DFT-HSE06 gives an O atom (bonded to 2 Si at 1.62 to 1.63 Å with an angle of 139°; 2.9 Å from the defect's centre; 0.7 Å into the amorphous SiO2 from the Si/SiO2 interface at the channel's upper face) at a Si dangling bond (backed by two Si and one O) with added SH (charge 0; at the Si/SiO2 interface at the channel's upper face) in a stack of HfO2/SiO2/Si(001) (remark: one small model of the interface) an IAO-derived net atomic charge q(O) in the ground state of -0.92 e.
DFT-HSE06 predicts that an O atom (bonded to 2 Si at 1.60 Å with an angle of 156°; 2.9 Å from the defect's centre; 4.6 Å into the amorphous SiO2 from the other interface) at an O dangling bond (backed by one Si) with F in place of the O (charge 0; 5.4 Å into the amorphous SiO2 from the interface) in a stack of Si(001) with an overlayer of SiO2 (model 3) (remark: one small model of the interface) has an IAO-derived net atomic charge q(O) in the ground state of -0.92 e.